DFT results

Task: estimate the LDA on r2SCAN+rVV10 geometries result for a freestanding (111)-oriented film of cubic HfO2 (P-43m, 5 cation layers thick) (surface loading of 1 HF for every 44 Å² of each face) (remark: not checked against measurements; the film left that phase as it relaxed, and what it became depends on the search; sensitive to the arrangement of H).
Answer: absolute value of the vacuum-level discontinuity across the film 0.00 eV

Q: What does LDA on r2SCAN+rVV10 geometries give for a c-ZrO2 (110) slab in vacuum (Fm-3m, 8 cation layers) (surface loading of 3 H2O for every 36 Å² of each face) (remark: not checked against measurements; the film left that phase as it relaxed, and what it became depends on the search; some molecules are loosely bound and turn easily; sensitive to the arrangement of H)?
A: The absolute value of the vacuum-level discontinuity across the film is 0.00 eV.